We ran DD-PBE0 on HSE06 geometries on Ni on Al's site in wurtzite AlN [P63mc] (charge -1, spin 1, about Cs symmetry, nucleus: Al with 4 N at 1.84 to 1.91 Å, 3.09 Å from the atom with the most spin, mean of 2 alike) and found that its quadrupole coupling eQVzz/h of ²⁷Al is -4.55 MHz and its net spin on the atom (in its Voronoi cell) is 0.003 electrons.

When the silicon–zirconium complex (SiAl–ZrAl) in sapphire (Al2O3) (charge -1, spin 1/2, about C1 symmetry, nucleus: Al with 6 O at 1.71 to 2.15 Å, 3.38 Å from the atom with the most spin) is calculated with hybrid DFT (HSE06) (remark: this charge is never the stable one), the quadrupole coupling eQVzz/h of ²⁷Al is -12.2 MHz, the field-gradient asymmetry η is 0.43, the net spin on the atom (in its Voronoi cell) is 0.004 electrons, the net s spin on the atom (in its PAW sphere) is 0.002 electrons, the net p spin on the atom (in its PAW sphere) is 0.001 electrons and the net d spin on the atom (in its PAW sphere) is 0.001 electrons.

When the aluminum–tungsten complex (AlZr–WHf) in ZrHfO4 [#7] (polar orthorhombic phase, Hf and Zr in alternate (001) planes, charge +2, spin 1/2, about C1 symmetry, nucleus: Al with 6 O at 1.92 to 1.99 Å, part of the defect, 1.93 Å from the atom with the most spin) is calculated with hybrid DFT (HSE06), the quadrupole coupling eQVzz/h of ²⁷Al is 3.29 MHz, the field-gradient asymmetry η is 0.58, the net spin on the atom (in its Voronoi cell) is -0.009 electrons, the net s spin on the atom (in its PAW sphere) is -0.003 electrons, the net p spin on the atom (in its PAW sphere) is -0.005 electrons and the net d spin on the atom (in its PAW sphere) is -0.001 electrons.